Task: estimate the DFT-r2SCAN result for inverse perovskite Ca3SnO.
Answer: density 3.79 g cm⁻³, energy relative to competing phases -60 meV atom⁻¹ and E_coh 4.28 eV per atom

Task: estimate the r2SCANh result for Li2ZnSiS4 [I-4].
Answer: computed minimum direct energy gap 4.53 eV and density 2.53 g cm⁻³

Q: What does DFT-PBE give for Nb2NTe2 [R-3m]?
A: The formation enthalpy is -0.57 eV per atom.

Task: estimate the DFT-HSE06 result for CsAuTe [R-3c].
Answer: computed minimum direct energy gap 2.51 eV

Task: estimate the r2SCAN+U result for Cs2CuMnF6 [I4/mmm].
Answer: computed bandgap energy 0.88 eV

Q: What does G₀W₀@r2SCAN give for double perovskite Ba2ZnWO6 (start: r²SCAN)?
A: The lowest direct Eg^QP (G0W0 from r2SCAN) is 4.85 eV and the minimum direct gap minus fundamental gap from G0W0 on top of r2SCAN is 0.06 eV.

Q: What does DFT-r2SCAN give for CdAl2SeS3 [Pc]?
A: The density is 3.41 g cm⁻³, the energy relative to competing phases is 4 meV atom⁻¹ and the E_coh is 3.92 eV per atom.

Q: What does DFT-PBE give for La2IrSi [P-3m1]?
A: The density is 7.89 g cm⁻³, the energy relative to competing phases is 131 meV atom⁻¹, the E_coh is 5.75 eV per atom and the DOS(EF) is 0.78 per eV per atom.